Calculated properties

Calculations on monoclinic NiP2 with PBEsol yield a G_H of 71.39 GPa, a Hill-averaged Young's modulus of 179.1 GPa, an energy relative to the pyrite phase of 52.08 meV atom⁻¹, a ν (Hill average) of 0.254 and a polycrystalline longitudinal elastic wave velocity v_l of 6.790 km/s.
With HSE06, we obtain for Ta6Nb (space group #148) a formation energy per atom of -0.01 eV/atom.
With HSE06, we obtain for Ta3TiV2N6 (space group #174) a formation energy per atom of -1.25 eV/atom.
Calculations on Ca2MgTe3 (space group #164) with PBEsol yield a lowest zone-center optical phonon frequency (negative if imaginary) of 66.57 cm⁻¹, a one-third of the trace of the high-frequency dielectric tensor of 7.415, a static refractive index n(0) averaged over directions of 2.723 and an optical anisotropy Δn (n_e − n_o) of 0.005.
Calculations on W8Hg (space group #139) with PBEsol yield a DOS near E_F (about ±0.2 eV) of 0.759 states/eV per atom, a G_H of 86.47 GPa, a Hill-averaged Young's modulus of 235.1 GPa, an elastic stiffness coefficient c11 of 331.4 GPa, an elastic stiffness coefficient c12 of 279.3 GPa and an elastic stiffness coefficient c13 of 207.1 GPa.
With r2SCAN+D3(BJ), we obtain for ordered Sr0.5Ca0.5Bi2O4 (space group #8) (biaxially strained by -1.2% in the (100) plane) a volume of 17.1 Å3/atom.
Calculations on ordered Ru2NiAl0.5Ga2.5 (space group #107) with r²SCAN yield a DOS near E_F (about ±0.4 eV) of 0.544 states/eV per atom, a G_H of 97.84 GPa, a Hill-averaged Young's modulus of 253.1 GPa, a highest Gamma-point phonon wavenumber of the calculated cell of 324.9 cm⁻¹, a mixing energy relative to Ru2NiAl3 and Ru2NiGa3 in the P4/mmm structure of 0.283 meV atom⁻¹ and a ν (Hill average) of 0.293.
Calculations on SrSnHgO2I2 (space group #8) with r²SCAN yield a lowest zone-center optical phonon frequency (negative if imaginary) of -43.79 cm⁻¹, a one-third of the trace of the high-frequency dielectric tensor of 5.327 and a static refractive index n(0) averaged over directions of 2.308.